First-principles data

Formula  Symmetry  Functional  Formation enthalpy [eV/atom]
WTiS2Se2  P3m1  RPA@r2SCAN  -0.99